Calculated properties

- MgGa₂Se₂S₂ (C2): r²SCAN (remark: doubtful) hole mass (harmonic mean over directions) 0.604 m_e
- yttrium oxytungstate (Y₂WO₆) (C2/m): r²SCAN (remark: doubtful: it includes the strain energy of another functional's geometry) energy of formation -3.27 eV per atom [observed: Y2WO6 (P2/c): formation enthalpy -2929 kJ/mol]